Relaxed structures from a DFT study of Ti on B's site in BAs (F-43m)

They can include metastable forms and reference structures, such as a clean host or a free molecule. Learned potentials proposed many of the starting structures, and made any amorphous part.

A periodic cell (As128B127Ti, charge +1), relaxed in r2SCAN:
256
Lattice="-9.5691 9.5691 9.5691 9.5691 -9.5691 9.5691 9.5691 9.5691 -9.5691" pbc="T T T"
B 9.539 7.172 -7.173
B 7.173 9.539 -7.174
As 8.374 5.973 -5.974
As 13.152 5.98 -5.98
As 5.973 8.375 -5.974
As 10.751 8.358 -5.974
As 8.358 10.751 -5.975
As 5.979 13.152 -5.98
B 4.795 4.795 -4.795
B 9.565 4.777 -4.778
B 14.349 4.783 -4.783
B 7.177 7.178 -4.787
B 11.958 7.174 -4.78
B 4.777 9.565 -4.778
B 9.567 9.567 -4.782
B 7.174 11.958 -4.78
B 4.783 14.35 -4.783
As 3.603 3.603 -3.603
As 8.378 3.584 -3.584
As 13.151 3.588 -3.588
As 5.986 5.987 -3.59
As 10.762 5.977 -3.586
As 3.584 8.378 -3.585
As 8.371 8.372 -3.587
As 5.977 10.762 -3.586
As 3.588 13.151 -3.588
B 4.827 2.423 -2.423
B 9.569 2.388 -2.388
B 14.345 2.392 -2.392
B 2.423 4.828 -2.423
B 7.187 4.792 -2.396
B 11.957 4.784 -2.391
B 4.792 7.187 -2.396
B 9.57 7.178 -2.393
B 2.388 9.569 -2.388
B 7.178 9.57 -2.393
B 4.784 11.958 -2.391
B 2.392 14.345 -2.392
As 3.716 1.21 -1.209
As 8.377 1.193 -1.193
As 13.155 1.193 -1.194
As 17.844 1.164 -1.164
As 6.002 3.604 -1.193
As 10.764 3.586 -1.195
As 15.529 3.595 -1.192
As 1.209 3.717 -1.209
As 3.603 6.002 -1.193
As 8.378 5.984 -1.196
As 13.15 5.982 -1.195
As 1.193 8.377 -1.193
As 5.984 8.378 -1.196
As 3.586 10.765 -1.195
As 1.193 13.155 -1.194
As 5.982 13.151 -1.195
As 3.595 15.529 -1.192
As 1.163 17.844 -1.164
Ti 1.126 1.127 -1.127
B 4.812 -0.021 0.02
B 9.57 -0.003 0.003
B 14.351 -0.002 0.001
B 2.448 2.448 0.019
B 7.183 2.391 0.002
B 11.959 2.391 0
B 16.714 2.403 0.006
B -0.021 4.813 0.02
B 4.795 4.795 -0.005
B 9.569 4.783 -0.001
B 14.341 4.791 0.003
B 2.391 7.183 0.002
B 7.178 7.178 -0.004
B 11.957 7.178 -0.001
B -0.003 9.571 0.003
B 4.783 9.569 -0.001
B 9.566 9.566 -0.002
B 2.391 11.959 0
B 7.177 11.957 -0.001
B 4.791 14.341 0.003
B -0.002 14.351 0.002
B 2.403 16.715 0.006
As 3.58 -1.201 1.2
As 8.376 -1.198 1.198
As 13.156 -1.198 1.197
As 5.996 1.196 1.208
As 10.765 1.195 1.196
As 15.543 1.182 1.211
As -1.201 3.58 1.2
As 3.616 3.616 1.226
As 8.376 3.588 1.198
As 13.154 3.586 1.198
As 1.196 5.996 1.208
As 5.987 5.987 1.2
As 10.764 5.977 1.194
As -1.198 8.376 1.198
As 3.588 8.377 1.198
As 8.371 8.371 1.193
As 1.194 10.765 1.196
As 5.977 10.764 1.194
As -1.198 13.156 1.197
As 3.586 13.154 1.198
As 1.182 15.543 1.212
As 1.166 1.166 1.294
B 4.784 -2.395 2.394
B 9.573 -2.392 2.391
B 14.356 -2.392 2.391
B 2.403 -0.006 2.424
B 7.184 -0.006 2.4
B 11.962 0.001 2.391
B -0.006 2.404 2.423
B 4.79 2.379 2.404
B 9.569 2.388 2.391
B 14.348 2.389 2.395
B -2.395 4.784 2.394
B 2.379 4.79 2.404
B 7.176 4.782 2.393
B 11.956 4.781 2.392
B -0.006 7.184 2.4
B 4.782 7.176 2.393
B 9.563 7.169 2.385
B -2.392 9.573 2.391
B 2.388 9.569 2.391
B 7.168 9.563 2.385
B 0.001 11.962 2.391
B 4.781 11.956 2.392
B 2.389 14.348 2.395
B -2.392 14.356 2.391
As 8.369 -3.583 3.582
As 13.159 -3.583 3.582
As 5.979 -1.198 3.592
As 10.765 -1.191 3.585
As 3.595 1.192 3.609
As 8.375 1.195 3.592
As 13.155 1.193 3.592
As 1.192 3.595 3.609
As 5.983 3.589 3.595
As 10.764 3.581 3.586
As -1.198 5.979 3.592
As 3.589 5.983 3.595
As 8.371 5.977 3.59
As 13.158 5.974 3.586
As -3.583 8.369 3.582
As 1.195 8.375 3.592
As 5.977 8.372 3.59
As 10.765 8.361 3.573
As -1.192 10.765 3.585
As 3.581 10.764 3.586
As 8.361 10.765 3.573
As -3.583 13.159 3.582
As 1.193 13.155 3.592
As 5.974 13.158 3.586
B 9.573 -4.775 4.774
B 7.176 -2.393 4.787
B 11.965 -2.382 4.777
B 4.791 -0.003 4.797
B 9.57 0 4.786
B 2.392 2.392 4.793
B 7.177 2.387 4.788
B 11.959 2.388 4.785
B -0.003 4.791 4.797
B 4.783 4.783 4.788
B 9.566 4.772 4.778
B -2.393 7.176 4.787
B 2.387 7.177 4.788
B 7.174 7.175 4.785
B 11.948 7.165 4.78
B 9.548 9.548 4.757
B -4.775 9.574 4.775
B 0 9.57 4.786
B 4.772 9.566 4.778
B 7.164 11.948 4.78
B -2.383 11.965 4.777
B 2.388 11.96 4.785
As 8.343 -5.954 5.954
As 5.974 -3.586 5.98
As 10.762 -3.567 5.966
As 3.586 -1.199 5.983
As 8.37 -1.193 5.981
As 1.193 1.193 5.983
As 5.982 1.195 5.988
As 10.764 1.196 5.983
As -1.199 3.586 5.983
As 3.588 3.588 5.987
As 8.37 3.585 5.983
As -3.586 5.974 5.98
As 1.195 5.983 5.988
As 5.979 5.979 5.986
As 10.76 5.96 5.974
As -5.954 8.343 5.954
As -1.193 8.37 5.981
As 3.585 8.37 5.983
As 8.368 8.368 5.989
As -3.568 10.762 5.966
As 1.195 10.764 5.983
As 5.96 10.761 5.974
B 9.551 -7.122 7.122
B -7.122 9.551 7.122
B 7.164 -4.779 7.19
B 4.781 -2.392 7.182
B 9.567 -2.386 7.178
B 2.391 -0.001 7.179
B 7.177 0 7.181
B -0.001 2.391 7.179
B 4.784 2.39 7.18
B 9.568 2.39 7.178
B -2.392 4.781 7.182
B 2.39 4.784 7.18
B 7.173 4.779 7.18
B 9.562 7.145 7.166
B -4.78 7.164 7.19
B 0 7.178 7.181
B 4.779 7.174 7.18
B -2.386 9.567 7.178
B 2.39 9.568 7.178
B 7.145 9.563 7.166
As 8.361 -3.573 8.373
As 1.194 -1.196 8.372
As 5.977 -1.194 8.374
As -1.196 1.195 8.372
As 3.586 1.195 8.373
As 8.373 1.196 8.374
As 1.195 3.586 8.373
As 5.976 3.586 8.376
As -1.194 5.977 8.374
As 3.586 5.976 8.376
As 8.357 5.973 8.387
As -3.573 8.361 8.373
As 1.196 8.373 8.374
As 5.973 8.357 8.387
B 7.168 -2.385 9.575
B 4.783 0.001 9.569
B 2.388 2.388 9.569
B 7.178 2.392 9.568
B 0.001 4.783 9.569
B 4.777 4.777 9.573
B -2.386 7.169 9.575
B 2.392 7.178 9.568
B 7.171 7.171 9.599
As 8.388 8.387 10.748
As 5.977 -3.59 10.766
As 3.588 -1.199 10.762
As 1.193 1.193 10.761
As 5.984 1.196 10.76
As -1.199 3.588 10.761
As 3.584 3.584 10.76
As -3.59 5.977 10.766
As 1.196 5.984 10.76
As 5.973 5.973 10.763
B 4.781 -2.393 11.962
B 2.391 -0.002 11.955
B -0.002 2.391 11.955
B 4.792 2.396 11.951
B -2.393 4.782 11.962
B 2.396 4.792 11.951
As 3.603 1.193 13.136
As 1.193 3.603 13.136
B 2.422 2.423 14.31
As 1.209 1.21 15.421

A periodic cell (As128B127Ti, charge +1), relaxed in HSE06:
256
Lattice="-9.5425 9.5425 9.5425 9.5425 -9.5425 9.5425 9.5425 9.5425 -9.5425" pbc="T T T"
As 8.464 8.464 -8.464
B 9.561 7.199 -7.199
B 7.199 9.561 -7.199
As 8.362 5.991 -5.991
As 13.12 5.96 -5.96
As 5.991 8.362 -5.991
As 5.96 13.12 -5.96
B 4.773 4.773 -4.773
B 9.542 4.785 -4.785
B 14.312 4.769 -4.77
B 7.165 7.165 -4.786
B 4.785 9.542 -4.785
B 4.769 14.312 -4.77
As 3.577 3.576 -3.577
As 8.349 3.587 -3.587
As 13.108 3.583 -3.583
As 5.968 5.968 -3.588
As 10.731 5.964 -3.577
As 3.587 8.349 -3.587
As 8.35 8.35 -3.579
As 5.964 10.731 -3.577
As 3.583 13.108 -3.583
B 4.762 2.384 -2.385
B 9.539 2.391 -2.391
B 14.295 2.391 -2.391
B 2.384 4.762 -2.385
B 7.154 4.772 -2.392
B 11.92 4.774 -2.384
B 4.772 7.154 -2.392
B 9.54 7.157 -2.386
B 2.391 9.539 -2.391
B 7.158 9.54 -2.386
B 4.774 11.92 -2.384
B 2.391 14.295 -2.391
As 17.583 1.329 -1.329
As 1.329 17.583 -1.329
As 3.582 1.171 -1.171
As 8.349 1.195 -1.195
As 13.112 1.195 -1.195
As 1.171 3.582 -1.171
As 5.961 3.577 -1.193
As 10.73 3.579 -1.194
As 15.446 3.634 -1.195
As 3.577 5.961 -1.193
As 8.346 5.963 -1.194
As 13.099 5.982 -1.192
As 1.195 8.349 -1.195
As 5.963 8.346 -1.194
As 10.729 8.353 -1.191
As 3.579 10.73 -1.194
As 8.353 10.729 -1.191
As 1.195 13.112 -1.195
As 5.982 13.099 -1.192
As 3.634 15.447 -1.195
Ti 0.525 0.525 -0.525
B 4.781 -0.014 0.014
B 9.541 0.001 -0.001
B 14.307 0.004 -0.004
B 2.393 2.393 0.038
B 7.155 2.384 -0.002
B 11.922 2.386 -0.001
B 16.6 2.469 0.025
B -0.014 4.781 0.014
B 4.776 4.776 -0.001
B 9.538 4.77 -0.002
B 14.276 4.805 0.006
B 2.384 7.155 -0.002
B 7.157 7.157 -0.002
B 11.915 7.167 0.002
B 0.001 9.541 -0.001
B 4.77 9.538 -0.002
B 2.386 11.922 -0.001
B 7.167 11.915 0.002
B 0.004 14.307 -0.004
B 4.805 14.276 0.006
B 2.469 16.6 0.025
As 3.595 -1.205 1.205
As 8.351 -1.194 1.193
As 13.121 -1.193 1.192
As 5.97 1.191 1.199
As 10.734 1.187 1.189
As 15.488 1.2 1.199
As -1.205 3.595 1.205
As 3.595 3.595 1.209
As 8.348 3.575 1.19
As 13.111 3.583 1.192
As 1.191 5.97 1.198
As 5.966 5.966 1.192
As 10.73 5.964 1.191
As 3.575 8.348 1.19
As 8.349 8.349 1.191
As -1.194 8.351 1.193
As 1.187 10.734 1.189
As 5.964 10.73 1.191
As -1.193 13.121 1.192
As 3.583 13.111 1.192
As 1.2 15.488 1.199
As 1.329 1.329 1.501
B 4.782 -2.396 2.396
B 9.544 -2.386 2.386
B 14.328 -2.378 2.377
B 7.16 -0.005 2.389
B 11.928 -0.003 2.385
B 4.781 2.382 2.396
B 9.54 2.373 2.375
B 14.301 2.391 2.391
B -2.396 4.782 2.396
B 2.382 4.781 2.396
B 7.155 4.768 2.381
B 11.92 4.769 2.383
B -0.005 7.16 2.389
B 4.768 7.155 2.381
B 9.538 7.153 2.382
B -2.386 9.544 2.386
B 2.373 9.54 2.375
B 7.153 9.538 2.382
B -0.003 11.928 2.385
B 4.769 11.92 2.383
B -2.378 14.328 2.377
B 2.391 14.301 2.391
B 2.469 -0.025 2.484
B -0.025 2.469 2.484
As 8.35 -3.577 3.577
As 13.13 -3.574 3.574
As 1.2 -1.199 3.597
As 5.972 -1.195 3.587
As 10.737 -1.196 3.58
As -1.199 1.2 3.597
As 3.634 1.195 3.638
As 8.352 1.187 3.579
As 13.119 1.189 3.578
As 1.195 3.634 3.638
As 5.97 3.58 3.583
As 10.734 3.557 3.56
As -1.195 5.972 3.587
As 3.58 5.97 3.583
As 8.347 5.956 3.57
As 13.122 5.959 3.573
As 5.956 8.347 3.57
As 10.734 8.344 3.572
As -3.577 8.35 3.577
As 1.187 8.352 3.579
As -1.196 10.737 3.58
As 3.557 10.734 3.56
As 8.344 10.734 3.572
As -3.574 13.13 3.574
As 1.189 13.119 3.578
As 5.959 13.122 3.573
B 9.537 4.734 4.737
B 4.734 9.536 4.737
B 9.543 -4.767 4.766
B 2.391 -2.391 4.783
B 7.161 -2.387 4.775
B 11.934 -2.388 4.77
B 0.004 0.004 4.778
B 4.805 -0.006 4.809
B 9.544 -0.004 4.772
B -2.391 2.391 4.783
B 2.391 2.391 4.79
B 7.159 2.378 4.773
B 11.926 2.377 4.768
B -0.006 4.805 4.809
B 4.769 4.769 4.773
B 7.146 7.146 4.76
B 11.925 7.146 4.761
B -2.387 7.161 4.775
B 2.378 7.159 4.773
B -4.766 9.543 4.766
B -0.004 9.544 4.772
B 9.528 9.528 4.761
B -2.388 11.934 4.77
B 2.377 11.926 4.768
B 7.146 11.925 4.761
As 8.333 -5.948 5.947
As 10.737 5.904 5.908
As -5.948 8.333 5.947
As 8.338 8.338 5.948
As 5.904 10.737 5.908
As 5.959 -3.573 5.962
As 10.735 -3.581 5.966
As 3.583 -1.192 5.974
As 8.352 -1.194 5.968
As 1.195 1.195 5.972
As 5.982 1.192 5.985
As 10.736 1.188 5.964
As -1.192 3.583 5.974
As 3.583 3.583 5.977
As 8.35 3.568 5.96
As -3.573 5.959 5.962
As 1.192 5.982 5.985
As 5.96 5.96 5.964
As -1.194 8.352 5.968
As 3.568 8.35 5.96
As -3.581 10.735 5.966
As 1.188 10.736 5.964
B 9.504 -7.15 7.149
B 9.517 7.058 7.073
B -7.149 9.504 7.149
B 7.058 9.517 7.073
B 7.146 -4.761 7.16
B 4.769 -2.384 7.164
B 9.544 -2.387 7.159
B 2.386 0.001 7.163
B 7.167 -0.003 7.169
B 0.001 2.386 7.163
B 4.774 2.384 7.165
B 9.543 2.379 7.156
B -2.384 4.769 7.164
B 2.384 4.774 7.165
B 7.152 4.759 7.151
B -4.761 7.146 7.16
B -0.003 7.167 7.169
B 4.759 7.151 7.151
B -2.387 9.544 7.159
B 2.379 9.543 7.156
As 8.343 5.946 8.342
As 5.946 8.343 8.342
As 8.344 -3.572 8.351
As 5.964 -1.191 8.355
As 3.579 1.193 8.354
As 8.353 1.191 8.355
As 1.193 3.579 8.354
As 5.964 3.577 8.353
As -1.191 5.964 8.355
As 3.577 5.964 8.353
As -3.572 8.344 8.351
As 1.191 8.353 8.355
B 7.153 -2.382 9.547
B 0.001 0.001 9.544
B 4.77 0.002 9.547
B 2.391 2.391 9.546
B 7.158 2.385 9.545
B 0.002 4.77 9.547
B 4.785 4.785 9.543
B -2.382 7.153 9.547
B 2.385 7.157 9.545
B 7.199 7.199 9.524
As 5.956 -3.57 10.738
As 3.575 -1.19 10.737
As 1.195 1.195 10.736
As 5.963 1.194 10.738
As -1.19 3.575 10.737
As 3.587 3.587 10.736
As -3.57 5.956 10.738
As 1.194 5.963 10.738
As 5.991 5.991 10.723
B 4.768 -2.381 11.93
B 2.384 0.002 11.93
B 0.002 2.384 11.929
B 4.772 2.392 11.931
B -2.381 4.768 11.93
B 2.392 4.772 11.931
As 3.577 1.192 13.123
As 1.192 3.576 13.123
B 2.384 2.384 14.323
As 1.171 1.171 15.503

A periodic cell (As128B127Ti, net moment 1 μB), relaxed in r2SCAN:
256
Lattice="-9.5691 9.5691 9.5691 9.5691 -9.5691 9.5691 9.5691 9.5691 -9.5691" pbc="T T T"
B 9.537 7.176 -7.177
B 7.176 9.537 -7.177
As 8.377 5.975 -5.976
As 13.152 5.981 -5.981
As 5.975 8.377 -5.976
As 10.754 8.358 -5.978
As 8.358 10.755 -5.978
As 5.981 13.152 -5.981
B 4.791 4.792 -4.789
B 9.564 4.778 -4.778
B 14.349 4.785 -4.786
B 7.178 7.178 -4.788
B 11.956 7.174 -4.781
B 4.778 9.565 -4.778
B 9.568 9.568 -4.785
B 7.174 11.957 -4.781
B 4.785 14.349 -4.786
As 3.599 3.599 -3.592
As 8.378 3.585 -3.585
As 13.152 3.589 -3.589
As 5.987 5.987 -3.59
As 10.763 5.977 -3.587
As 3.585 8.378 -3.585
As 8.373 8.373 -3.59
As 5.977 10.763 -3.587
As 3.589 13.152 -3.589
B 4.824 2.418 -2.411
B 9.569 2.389 -2.389
B 14.346 2.394 -2.394
B 2.418 4.824 -2.411
B 7.187 4.792 -2.395
B 11.957 4.785 -2.391
B 4.792 7.187 -2.395
B 9.571 7.179 -2.394
B 2.389 9.57 -2.389
B 7.179 9.571 -2.394
B 4.785 11.957 -2.391
B 2.394 14.346 -2.394
As 8.377 1.194 -1.194
As 13.157 1.194 -1.195
As 17.848 1.184 -1.182
As 6 3.604 -1.194
As 10.765 3.587 -1.195
As 15.529 3.601 -1.194
As 3.604 6.001 -1.194
As 8.378 5.985 -1.197
As 13.149 5.986 -1.196
As 1.194 8.377 -1.194
As 5.985 8.379 -1.197
As 3.587 10.765 -1.195
As 5.986 13.15 -1.196
As 1.194 13.157 -1.195
As 3.601 15.529 -1.194
As 1.184 17.848 -1.183
B 9.571 -0.001 0.001
B 14.353 -0.001 0.001
B 2.428 2.43 0.042
B 7.183 2.392 0.002
B 11.961 2.391 -0.002
B 16.714 2.411 -0.002
B 4.799 4.799 -0.002
B 9.569 4.784 -0.001
B 14.34 4.795 -0.001
B 2.391 7.183 0.002
B 7.18 7.18 -0.003
B -0.001 9.572 0.001
B 4.784 9.569 -0.001
B 9.568 9.568 -0.001
B 2.391 11.961 -0.001
B 4.795 14.341 -0.001
B -0.001 14.353 0.001
B 2.41 16.714 -0.002
As 3.582 -1.201 1.201
As 8.376 -1.197 1.196
As 13.158 -1.197 1.197
As 5.995 1.195 1.207
As 10.766 1.195 1.195
As 15.549 1.185 1.206
As -1.201 3.582 1.201
As 3.612 3.612 1.205
As 8.376 3.589 1.198
As 13.156 3.586 1.195
As 1.195 5.995 1.207
As 5.989 5.989 1.198
As 10.765 5.978 1.194
As -1.197 8.377 1.196
As 3.589 8.376 1.198
As 8.373 8.373 1.193
As 1.195 10.767 1.195
As 5.978 10.765 1.194
As -1.197 13.158 1.197
As 3.586 13.156 1.195
As 1.185 15.549 1.206
As 1.176 1.176 1.311
B 4.784 -2.394 2.393
B 9.573 -2.389 2.389
B 14.356 -2.393 2.393
B 2.408 -0.005 2.429
B 7.185 -0.004 2.399
B 11.963 0.001 2.39
B -0.005 2.408 2.429
B 4.789 2.385 2.399
B 9.57 2.388 2.39
B 14.352 2.388 2.391
B -2.394 4.785 2.393
B 2.385 4.789 2.399
B 7.178 4.784 2.393
B 11.959 4.779 2.388
B -0.004 7.185 2.399
B 4.784 7.178 2.393
B 9.565 7.171 2.387
B -2.389 9.573 2.389
B 2.388 9.571 2.39
B 7.171 9.565 2.387
B 0.001 11.963 2.39
B 4.779 11.959 2.388
B -2.393 14.356 2.393
B 2.388 14.352 2.391
As 8.371 -3.579 3.58
As 13.159 -3.584 3.585
As 5.98 -1.196 3.591
As 10.766 -1.191 3.585
As 3.599 1.191 3.606
As 8.376 1.196 3.591
As 13.157 1.194 3.59
As 1.191 3.6 3.606
As 5.982 3.589 3.592
As 10.765 3.581 3.584
As -1.196 5.98 3.591
As 3.589 5.982 3.592
As 8.372 5.979 3.59
As 13.158 5.972 3.582
As -3.579 8.371 3.58
As 1.196 8.376 3.591
As 5.979 8.373 3.59
As 10.765 8.363 3.577
As -1.191 10.766 3.585
As 3.581 10.765 3.584
As 8.363 10.765 3.577
As -3.584 13.159 3.585
As 1.193 13.157 3.59
As 5.972 13.158 3.582
B 9.571 -4.769 4.77
B 7.176 -2.391 4.785
B 11.964 -2.383 4.778
B 4.794 0.001 4.797
B 9.571 0.001 4.786
B 2.393 2.394 4.79
B 7.178 2.39 4.787
B 11.961 2.389 4.783
B 0.001 4.794 4.797
B 4.784 4.784 4.787
B 9.569 4.772 4.776
B -2.391 7.176 4.785
B 2.39 7.178 4.787
B 7.177 7.177 4.788
B 11.953 7.16 4.774
B -4.769 9.571 4.77
B 0.001 9.571 4.786
B 4.772 9.569 4.776
B 9.551 9.55 4.765
B -2.383 11.964 4.778
B 2.389 11.961 4.783
B 7.161 11.953 4.774
As 5.973 -3.584 5.978
As 10.764 -3.57 5.968
As 3.586 -1.196 5.981
As 8.371 -1.192 5.981
As 1.194 1.194 5.98
As 5.985 1.196 5.988
As 10.765 1.196 5.982
As -1.196 3.586 5.981
As 3.589 3.589 5.984
As 8.371 3.587 5.982
As -3.584 5.973 5.978
As 1.196 5.985 5.988
As 5.98 5.98 5.985
As 10.761 5.961 5.972
As -1.193 8.372 5.981
As 3.587 8.371 5.982
As 8.37 8.37 5.994
As -3.571 10.764 5.969
As 1.196 10.765 5.982
As 5.961 10.761 5.972
B 9.535 -7.09 7.124
B -7.089 9.536 7.122
B 7.164 -4.777 7.182
B 4.78 -2.389 7.179
B 9.566 -2.386 7.178
B 2.391 0.001 7.177
B 7.179 0.002 7.181
B 0.001 2.391 7.177
B 4.785 2.392 7.18
B 9.569 2.392 7.177
B -2.389 4.78 7.179
B 2.392 4.785 7.18
B 7.175 4.781 7.181
B 9.567 7.143 7.167
B -4.777 7.163 7.182
B 0.002 7.179 7.182
B 4.781 7.175 7.181
B -2.387 9.567 7.178
B 2.392 9.569 7.177
B 7.143 9.567 7.167
As 10.746 -5.849 8.356
As 8.356 -3.571 8.374
As 1.195 -1.194 8.372
As 5.975 -1.191 8.373
As -1.194 1.195 8.372
As 3.586 1.196 8.373
As 8.374 1.198 8.374
As 1.196 3.586 8.373
As 5.977 3.587 8.376
As -1.191 5.975 8.373
As 3.587 5.977 8.376
As 8.358 5.977 8.386
As -3.571 8.356 8.373
As 1.197 8.374 8.374
As 5.977 8.358 8.386
As -5.85 10.746 8.355
B 9.54 -4.749 9.592
B 2.387 -2.389 9.568
B 7.166 -2.382 9.572
B 4.782 0.004 9.569
B -2.389 2.387 9.568
B 2.388 2.388 9.569
B 7.178 2.394 9.568
B 0.004 4.782 9.569
B 4.776 4.776 9.575
B -2.382 7.166 9.572
B 2.394 7.178 9.568
B 7.172 7.172 9.603
B -4.75 9.54 9.592
As 8.395 8.395 10.739
As 5.977 -3.588 10.765
As 3.588 -1.197 10.763
As 1.193 1.194 10.762
As 5.983 1.197 10.761
As -1.197 3.588 10.763
As 3.584 3.584 10.761
As -3.588 5.977 10.765
As 1.197 5.984 10.761
As 5.973 5.973 10.762
B 4.783 -2.392 11.96
B 2.391 -0.001 11.958
B -0.001 2.391 11.958
B 4.79 2.396 11.954
B -2.392 4.783 11.96
B 2.396 4.791 11.954
As 3.601 1.195 13.142
As 1.195 3.601 13.142
B 2.416 2.417 14.324
As 1.205 1.203 15.448
As 3.618 -1.226 15.511
As -1.225 3.617 15.511
Ti 1.114 1.114 18.018
